DFT results

compound & space group & method & density of states at the Fermi energy [per eV per atom] \\
\hline
CaMgZn & Pbcm & r2SCAN meta-GGA & 0.47 \\
ZrCoP & P2$_1$/m & r2SCAN meta-GGA & 0.35 \\
ZrNb$_5$ & Cmmm & r2SCAN meta-GGA & 1.52 \\
Ti$_4$Ni$_2$Pt$_3$ & C2/m & r2SCAN meta-GGA & 0.79 \\
ScMgNi$_4$ & F$\bar{4}$3m & r2SCAN meta-GGA & 0.65 \\
Zr5Ir6Zn & Immm & r2SCAN meta-GGA & 0.58 \\
CaHfRh$_2$ & P4/mmm & r2SCAN meta-GGA & 0.36 \\
AgInGa$_4$ & C2/m & r2SCAN meta-GGA & 0.36 \\
La$_2$Ni$_2$Cu$_3$ & C2/m & r2SCAN meta-GGA & 0.40 \\
Sc$_3$Pd$_2$Ag & P4/mmm & r2SCAN meta-GGA & 0.67 \\
Rb$_3$Np$_3$SnSe$_8$ & P2/m & r2SCAN+rVV10 & 0.19 \\
MoMnSb & F$\bar{4}$3m & r2SCAN meta-GGA & 0.18 \\
VNi2Al5 & I4/mmm & r2SCAN meta-GGA & 0.36 \\
Ca$_7$Mg & Fm$\bar{3}$m & r2SCAN meta-GGA & 1.16 \\
Nb4MoSb4 & I4/m & r2SCAN meta-GGA & 0.43 \\
HfTiTe$_3$ & P2$_1$/m & r2SCAN+rVV10 & 0.42 \\